Computed values

We ran r2SCAN meta-GGA on a Zr atom occupying a Nb lattice site in orthorhombic NbVMo₆ in Amm2 (1/4 substitution) and found that its lattice parameter a is 4.453 angstrom, its unit cell dimension b is 6.310 angstrom, its length of lattice vector c is 8.923 angstrom, its mean dopant-site bond length (CN = 8) is 2.765 angstrom and its relative change in mean atomic volume is 0.577 %.

When a S atom occupying an O lattice site (next to 1 V) in orthorhombic CaV₂O₅ in Pmmn (1/20 substitution) is calculated with HSE06 hybrid DFT (remark: not the ground state), the lattice parameter a is 3.587 angstrom, the unit cell dimension b is 11.30 angstrom, the length of lattice vector c is 5.149 angstrom, the average distance from the dopant site to its nearest neighbor is 2.065 angstrom and the relative change in mean atomic volume is 3.107 %.

When an As atom occupying a N lattice site (7-fold site) in monoclinic Li₄Ca₂MgSi₂N₆ in C2/m (16.7% As-doped) is calculated with HSE06 hybrid DFT, the lattice parameter a is 6.117 angstrom, the unit cell dimension b is 10.55 angstrom, the length of lattice vector c is 5.981 angstrom, the average distance from the dopant site to its nearest neighbor is 2.347 angstrom and the relative change in mean atomic volume is 20.53 %.

When a P atom occupying a S lattice site (1-fold site) in tetragonal Bi₂OS₂ in P4/nmm (25% P-doped) is calculated with rVV10, the lattice parameter a is 3.988 angstrom, the length of lattice vector c is 14.55 angstrom, the average distance from the dopant site to its nearest neighbor is 2.644 angstrom and the relative change in mean atomic volume is 1.695 %.

We ran rVV10 on a Cu atom occupying a Ca lattice site in monoclinic CaGe₃S₄ in Pm (1/4 substitution) and found that its lattice parameter a is 4.141 angstrom, its unit cell dimension b is 3.803 angstrom, its length of lattice vector c is 11.33 angstrom, its mean dopant-site bond length (CN = 6) is 2.748 angstrom and its relative change in mean atomic volume is -0.449 %.

When rhombohedral Hf₂Nb₂VC₅ in R3̄m is calculated with r2SCAN meta-GGA, the lattice parameter a is 3.185 angstrom and the length of lattice vector c is 38.44 angstrom.

We ran r2SCAN meta-GGA on a Nb atom occupying a vanadium lattice site in orthorhombic Zn₃V₂O₈ in Cmce (1/4 substitution) and found that its lattice parameter a is 6.082 angstrom, its unit cell dimension b is 11.67 angstrom, its length of lattice vector c is 8.307 angstrom, its mean dopant-site bond length (CN = 4) is 1.859 angstrom and its relative change in mean atomic volume is 2.391 %.

When orthorhombic La₂Pd₃AuSb₄ in C222 is calculated with r2SCAN meta-GGA, the lattice parameter a is 6.679 angstrom, the unit cell dimension b is 20.14 angstrom and the length of lattice vector c is 10.46 angstrom.

We ran r2SCAN meta-GGA on tetragonal TaMo₃ in P4/nmm and found that its lattice parameter a is 3.178 angstrom, its length of lattice vector c is 12.80 angstrom, its crystallographic density Dx is 12.04 g/cm³, its mean NN distance is 2.736 angstrom and its smallest interatomic separation is 2.717 angstrom.

When an Y atom occupying a Sc lattice site in cubic Mg₇Sc in Fm3̄m (1/8 substitution) is calculated with r2SCAN meta-GGA, the lattice parameter a is 9.060 angstrom, the mean dopant-site bond length (CN = 12) is 3.254 angstrom and the relative change in mean atomic volume is 0.811 %.

When a Ca atom occupying an Y lattice site in hexagonal Y₃Ge₅ in P6̄2c (1/12 substitution) is calculated with r2SCAN meta-GGA, the lattice parameter a is 6.912 angstrom, the length of lattice vector c is 8.354 angstrom, the mean dopant-site bond length (CN = 10) is 3.152 angstrom and the relative change in mean atomic volume is 0.502 %.

When S substituting for Se (site 2 of 4) in TiMo3Se4Te4 in P3m1 (1 in 12) is calculated with r2SCAN+rVV10, the lattice parameter a is 3.463 angstrom, the length of lattice vector c is 26.94 angstrom, the mean dopant-site bond length (CN = 3) is 2.427 angstrom and the relative change in mean atomic volume is -0.490 %.